DFT results

r²SCAN+rVV10//rev-vdW-DF2 run on Al(C2H5)2Cl adsorbed on Al-terminated Al3Ta(110) (remark: the same calculation in rev-vdW-DF2 missed its lab check on binding energies; some starts fell apart, so it may be short-lived) finished: Gibbs adsorption energy within the harmonic approximation at 300 °C and 10 Pa = -0.18 eV, Gibbs adsorption energy within the harmonic approximation at 400 °C and 10 Pa = 0.10 eV
r²SCAN on HSE06 geometries run on wurtzite GaN (P63mc), In on Ga's site next to a vacancy of N, charge +2, spin 1/2, about Cs symmetry, nucleus: Ga with 4 N at 1.94 to 1.95 Å, 3.29 Å from the atom with the most spin, mean of 2 alike (remark: the sign means little, as η is near 1) finished: e²qQ/h for ⁶⁹Ga = 5.14 MHz
r²SCAN+rVV10 run on α-cristobalite SiO2(101) surface with 4.9 single silanol groups per nm², band of the Si-O stretch of OH bonded to Si (mixed with the symmetric N-C stretch of CH3 bonded to N; the higher in wavenumber of 2 such; 2 modes per cell) at the reacting site after the step O-H* + Mo(NMe2)4 → O-Mo(NMe2)3* + HNMe2, A_cell = 1.6 nm² (remark: such values missed their lab check in r2SCAN+rVV10; the product may have lower forms) finished: intensity-weighted band center in the harmonic approximation = 958 cm-1, harmonic frequency with H replaced by D = 907 cm-1
r2SCAN run on HfO2:Sr,Nb (3.12 and 6.25 cat%, respectively) in the monoclinic P21/c phase, stress-free, Hf29Nb2SrO64 SQS supercell, one configuration finished: average low-frequency dielectric constant at constant strain = 18.9, lowest principal low-frequency permittivity at constant strain, electronic plus ionic = 15.2, intermediate principal value of the clamped static dielectric tensor = 19.9, largest eigenvalue of the static dielectric tensor at fixed strain = 21.7
RPBE on rescaled r²SCAN geometries run on orthorhombic intermetallic Cu3Al (Pmmn, no. 59), suspended 0.63 nm diameter [100]-oriented nanowire, 11-atom periodic unit of composition Al3Cu8, a shorter than b, T = 300 K, axial transport (remark: not checked against measurements) finished: G_ball = 4.58 G₀, ballistic conductance normalised to cross-sectional area = 1.07 ×10¹⁵ S/m², ballistic conductance per area normalized to the bulk value = 1.06, conductivity normalised by its bulk value at the same constant τ = 0.993
RPBE//r²SCAN+rVV10 run on (0001) LaF3 surface, ligand transfer F* + AlCl(CH3)2 → Cl* + AlF(CH3)2, which hands Cl to a top La atom (originally bonded to 9 F; already with 1 Cl in place of as many F), A = 1.33 nm² per surface cell (remark: r2SCAN+rVV10 missed its lab check on barriers; a higher saddle may lie on the way; a lower path may exist; a more strongly bound state lies off this path; other bonds change too; the ligand ends on another atom; the products lie above the transition state; the saddle covers only part of the step; the saddle may be that of another motion) finished: largest cumulative energy rise from any state to a later one on the reaction and desorption pathway = 0.49 eV
r²SCAN-D4//ωB97X-D3(BJ) run on gas-phase ion-pair formation e⁻ + Ge(hmds)(OH) → Ge(OH)⁺ + hmds⁻ + e⁻, hmds: bis(trimethylsilyl)amido (remark: not checked against measurements) finished: 0 K thermochemical threshold energy = 8.25 eV
optB88-vdW//rev-vdW-DF2 run on Zn(C2H5)2 adsorbed on Mo(110) already carrying 5.3 I adatoms per square nanometre, lateral cell area: 1.12 nm² (remark: the same calculation in rev-vdW-DF2 missed its lab check on clean surfaces) finished: adsorption energy ΔE_ads (exothermic negative) = -0.91 eV
PBEsol run on β-Si3N4(0001) with 6.0 NH2 and 6.0 NH per nm², band of the antisymmetric Si-C stretch of CH3 bonded to Si (mixed with the rock of CH3 bonded to Si; skeletal bend at Si bonded to two C and two N; the higher in wavenumber of 2 such; one mode per cell) at the reacting site after the step N-H* + SiMe2(NMe2)2 → N-SiMe2(NMe2)* + HNMe2, 1.5 nm² cell (remark: not checked against measurements; the product may have lower forms; rough, from few k-points) finished: infrared intensity per cell, sum of the two in-plane polarizations = 160 km/mol
r²SCAN+rVV10 run on polar orthorhombic (Pca21) HfO2 with Y on 6.25% of the cation sites and compensating vacancies on 1.56% of the O sites, (111) film at +3% biaxial strain, one quasi-random Hf30Y2O63 cell finished: d_polar, anion average, referenced to fluorite sites = 0.221 Å, mean in-plane stress (tensile positive) = 8.4 GPa
rev-vdW-DF2 run on reaction Ni(CH2CHCH2)(Cp)* → Ni(CH2CHCH)(Cp)* + H* on Ni-terminated δ-Ni2Si(100) (axes b < a < c) precovered with 4.8 I per nm², lateral cell area: 1.05 nm² (remark: the barrier may be too high, as the path starts above the reactants' lowest state; the layer rearranges into a higher form than its reference, and a lower one may exist) finished: C–H distance in the transition state, breaking bond = 1.67 Å, rigid-slab imaginary frequency at the first-order saddle point, given as a positive number = 873 cm-1, net charge on the adsorbate at the saddle point (Bader partitioning) = -0.48 e, E_ZPE(TS) − E_ZPE(IS) = -0.15 eV
r²SCAN+rVV10 run on hydrogen-terminated germanium (110) with one Ge-H bond per top-layer atom, etch step (*Ge)(*GeH)Ge(OH)2 + H2O(g) + NH3(g) → (*Ge)Ge(OH)3 + *GeH2 + NH3(g) (H2O breaking the Ge-Ge chain bond, with NH3 as the proton's relay; once the site has reacted with 1 H2O), 1.36 nm² slab model finished: Ge-O distance at the transition state (a bond that the reaction forms) = 1.83 Å, N-H distance at the transition state (a bond that the reaction forms) = 1.03 Å, Ge-H distance at the transition state (a bond that the reaction forms) = 1.76 Å, scissile O–H bond length in the transition structure = 1.87 Å, scissile N–H bond length in the transition structure = 1.39 Å, TS bond distance of the Ge–Ge bond cleaved in the reaction = 3.91 Å
HSE06 on r²SCAN geometries run on bixbyite-structure In2O3(111) carrying 3.4 bridging F per square nanometre after fluorination, recoil ejection of O from the surface, outward normal impulse on the oxygen atom, bound to the surface via 3 indium neighbors and recessed 0.63 Å from the highest atom, 1.78 nm² simulation cell at 0 K (remark: not checked against measurements) finished: energy to remove a neutral O atom to infinity without relaxation = 6.05 eV
transition-state theory on ωB97M-V//r²SCAN+rVV10 run on hydroxylated α-Al2O3(0001) with 15.3 bridging OH/nm², reaction O-Co(C5H5)* + H2O → O-Co(OH)* + CpH (co-reactant's ligand exchange; following O-H* + CoCp2 → O-Co(C5H5)* + CpH; the grafted Co is bonded to one O and two OH of the surface), lateral cell area of 1.37 nm² (remark: r2SCAN+rVV10 missed its lab check on barriers; a higher saddle may lie on the way; the products lie above the transition state; the reference surface isn't in its lowest form; the reference surface relaxed to a lower form; the surface rearranged as it relaxed) finished: log10 of the reaction rate per free site in s⁻¹ from the gas at 1 Torr and 100 °C = -7.3, log10 of the reaction rate per free site in s⁻¹ from the gas at 1 Torr and 200 °C = -5.4, log10 of the reaction rate per free site in s⁻¹ from the gas at 1 Torr and 300 °C = -4.1, log10 of the reaction rate per free site in s⁻¹ from the gas at 1 Torr and 400 °C = -3.1, log10 k (s⁻¹) for barrier crossing from the adsorbed state, 100 °C = -4.7, log10 k (s⁻¹) for barrier crossing from the adsorbed state, 200 °C = -1.1
RPBE//r²SCAN+rVV10 run on otherwise adsorbate-free InSb(110) surface, reaction CH3* + H* → CH4(g) (recombinative desorption) at two top atoms that face each other across a trough (In-CH3 and Sb-H), lateral cell area of 1.80 nm² (remark: not checked against measurements) finished: reaction energy including product desorption = -1.41 eV, surface reaction energy excluding product desorption = -1.29 eV, product desorption energy = -0.12 eV
r²SCAN+rVV10 on r²SCAN geometries run on bare silicon (100) with p(2×2) dimer buckling, one impact of a neutral 25 eV Ar atom, incident at 75° from the normal, on a line that passes 1.56 Å from Si at the top and 1.55 Å from Si 0.7 Å below the top, slab at 0 K, at the moment of the greatest force on the projectile (remark: not checked against measurements; one trajectory, not a mean) finished: potential energy change ΔE_pot from the resting slab and far-off projectile = 2.87 eV